HfSiO4 in I41/amd, Cu on Hf's site, charge -2, spin 1/2, about C2v symmetry, nucleus: O with 1 Si at 1.63 Å and 2 Hf at 2.11 to 2.30 Å, 4.49 Å from the atom with the most spin, mean of 2 alike; DFT-HSE06; isotropic ¹⁷O hyperfine constant A_iso -2.12 MHz; ¹⁷O anisotropic hfi parameter (A∥ − a)/2 -0.72 MHz; ¹⁷O quadrupole coupling constant -3.03 MHz; quadrupolar asymmetry parameter η_Q 0.76; spin density integrated over the atom's Voronoi cell 0.004 electrons; p-projected spin magnetization within the atom's PAW sphere 0.003 electrons
o-HfO₂ in Pca2₁, no. 29, Mg atom occupying a Hf lattice site complexed with a Mg atom occupying a Hf lattice site (MgHf–MgHf), charge -1, spin 1/2, about C1 symmetry, nucleus: O with 3 Hf at 2.12 to 2.21 Å and 1 Mg at 2.16 Å, 2.99 Å from the atom with the most spin; r2SCAN on HSE06 geometries (remark: this charge is never the stable one; the electron may be partly the host's own; in a test radical the isotropic part was over 25% off the all-electron value); isotropic ¹⁷O hyperfine constant A_iso -6.00 MHz; ¹⁷O anisotropic hfi parameter (A∥ − a)/2 -5.58 MHz
alpha-Al₂O₃ in R3̄c, no. 167, Ru at an interstitial site (Ruᵢ), charge +1, spin 1/2, about Ci symmetry, nucleus: O with 4 Al at 1.85 to 1.99 Å, 4.69 Å from the atom with the most spin, mean of 2 alike; PBEsol on HSE06 geometries; isotropic ¹⁷O hyperfine constant A_iso -6.80 MHz; ¹⁷O anisotropic hfi parameter (A∥ − a)/2 -0.71 MHz; ¹⁷O quadrupole coupling constant 2.14 MHz; spin density integrated over the atom's Voronoi cell 0.005 electrons
m-O₂Zr, Pd atom occupying a Zr lattice site (PdZr), charge -3, spin 1/2, about C1 symmetry, nucleus: O with 2 Zr at 1.96 to 2.05 Å and 1 Pd at 2.16 Å, 2.16 Å from the atom with the most spin; DD-PBE0 on HSE06 geometries; isotropic ¹⁷O hyperfine constant A_iso -54.1 MHz; ¹⁷O anisotropic hfi parameter (A∥ − a)/2 -7.42 MHz; ¹⁷O quadrupole coupling constant -1.26 MHz; spin density integrated over the atom's Voronoi cell 0.051 electrons
α-quartz O₂Si in P3₂21, no. 154, P atom occupying a Si lattice site complexed with a Zr atom occupying a Si lattice site (PSi–ZrSi), charge 0, spin 1/2, about C1 symmetry, nucleus: O with 1 Si at 1.63 Å, 1 P at 1.73 Å and 1 Zr at 2.76 Å, 1.73 Å from the atom with the most spin; r2SCAN on HSE06 geometries (remark: this charge is never the stable one; in a test radical the isotropic part was over 25% off the all-electron value); isotropic ¹⁷O hyperfine constant A_iso -158 MHz; ¹⁷O anisotropic hfi parameter (A∥ − a)/2 -28.0 MHz
rutile GeO₂, F atom occupying an O lattice site complexed with a vacancy on the O sublattice (FO–VO), charge 0, spin 1/2, about C2v symmetry, nucleus: O with 3 Ge at 1.87 to 1.92 Å, 4.44 Å from the atom with the most spin, mean of 2 alike; DD-PBE0 on HSE06 geometries; isotropic ¹⁷O hyperfine constant A_iso -3.58 MHz; ¹⁷O anisotropic hfi parameter (A∥ − a)/2 -0.53 MHz; ¹⁷O quadrupole coupling constant 7.89 MHz; spin density integrated over the atom's Voronoi cell 0.003 electrons
B1 MgO, Rh atom occupying a Mg lattice site (RhMg), charge +2, spin 1/2, about D4h symmetry, nucleus: O with 6 Mg at 2.09 to 2.13 Å, 3.62 Å from the atom with the most spin, mean of 8 alike; PBEsol on HSE06 geometries; isotropic ¹⁷O hyperfine constant A_iso -0.71 MHz; ¹⁷O anisotropic hfi parameter (A∥ − a)/2 -1.13 MHz; ¹⁷O quadrupole coupling constant -0.18 MHz; spin density integrated over the atom's Voronoi cell 0.006 electrons
HfO₄Zr in Pc, no. 7, W atom occupying a Hf lattice site complexed with H at an interstitial site (W(Hf)–Hᵢ), polar orthorhombic phase, Hf and Zr in alternate (001) planes, charge 0, spin 1/2, about C1 symmetry, nucleus: O with 1 H at 2.08 Å, 1 W at 2.12 Å, 2 Zr at 2.14 to 2.32 Å and 1 Hf at 2.15 Å, 2.12 Å from the atom with the most spin; DD-PBE0 on HSE06 geometries; isotropic ¹⁷O hyperfine constant A_iso 3.15 MHz; ¹⁷O anisotropic hfi parameter (A∥ − a)/2 -3.81 MHz; ¹⁷O quadrupole coupling constant -3.67 MHz; spin density integrated over the atom's Voronoi cell 0.022 electrons
monoclinic Ga₂O₃, Rh atom occupying a Ga lattice site (RhGa), charge +1, spin 1/2, on the Ga site with 6 O at a mean 2.00 Å, about Cs symmetry, nucleus: O with 3 Ga at 1.90 to 2.13 Å and 1 Rh at 1.98 Å, 1.98 Å from the atom with the most spin; DD-PBE0 on HSE06 geometries; isotropic ¹⁷O hyperfine constant A_iso -1.26 MHz; ¹⁷O anisotropic hfi parameter (A∥ − a)/2 -5.38 MHz; spin density integrated over the atom's Voronoi cell 0.021 electrons
hexagonal La₂O₃, Hf atom occupying a La lattice site complexed with a vacancy on the O sublattice (HfLa–VO), charge -2, spin 3/2, on the O site with 4 La at a mean 2.39 Å, about C3v symmetry, nucleus: O with 4 La at 2.35 to 2.42 Å, 2.39 Å from the atom with the most spin, mean of 6 alike; PBEsol on HSE06 geometries (remark: the ground state is unsure); isotropic ¹⁷O hyperfine constant A_iso -0.12 MHz; ¹⁷O anisotropic hfi parameter (A∥ − a)/2 -0.59 MHz; ¹⁷O quadrupole coupling constant 0.60 MHz; spin density integrated over the atom's Voronoi cell 0.048 electrons
wurtzite ZnO, technetium substituting for zinc, charge +3, spin 1, about C3v symmetry, nucleus: O with 4 Zn at 1.90 to 2.00 Å, 4.36 Å from the atom with the most spin, mean of 6 alike; PBEsol on HSE06 geometries; isotropic ¹⁷O hyperfine constant A_iso -1.27 MHz; ¹⁷O anisotropic hfi parameter (A∥ − a)/2 -0.48 MHz; ¹⁷O quadrupole coupling constant -0.80 MHz; spin density integrated over the atom's Voronoi cell 0.005 electrons
cubic O₃Y₂ in Ia3̄, no. 206, Hf atom occupying an Y lattice site complexed with a Zr atom occupying an Y lattice site (HfY–ZrY), charge +1, spin 1/2, on the Y site with 6 O at a mean 2.28 Å and the Y site with 6 O at a mean 2.28 Å, about C1 symmetry, nucleus: O with 1 Zr at 2.13 Å and 3 Y at 2.26 to 2.33 Å, 2.13 Å from the atom with the most spin; r2SCAN on HSE06 geometries (remark: in a test radical the isotropic part was over 25% off the all-electron value); isotropic ¹⁷O hyperfine constant A_iso -13.7 MHz; ¹⁷O anisotropic hfi parameter (A∥ − a)/2 -5.60 MHz
bixbyite In₂O₃ in Ia3̄, no. 206, Mo atom occupying an In lattice site (MoIn), charge +1, spin 1, on the In site with 6 O at a mean 2.19 Å, about C2 symmetry, nucleus: O with 1 Mo at 2.01 Å and 3 In at 2.24 to 2.30 Å, 2.01 Å from the atom with the most spin, mean of 2 alike; r2SCAN on HSE06 geometries (remark: in a test radical the isotropic part was over 25% off the all-electron value); isotropic ¹⁷O hyperfine constant A_iso -1.77 MHz; ¹⁷O anisotropic hfi parameter (A∥ − a)/2 -2.69 MHz
rutile TiO2 in P42/mnm, Ir on Ti's site, charge +2, spin 3/2, about D2h symmetry, nucleus: O with 1 Ir at 1.90 Å and 2 Ti at 2.06 Å, 1.9 Å from the atom with the most spin, mean of 4 alike; DFT-HSE06; isotropic ¹⁷O hyperfine constant A_iso -6.90 MHz; ¹⁷O anisotropic hfi parameter (A∥ − a)/2 7.63 MHz; ¹⁷O quadrupole coupling constant -3.92 MHz; quadrupolar asymmetry parameter η_Q 0.50; spin density integrated over the atom's Voronoi cell 0.260 electrons; local s-channel spin population (PAW-sphere projection) 0.004 electrons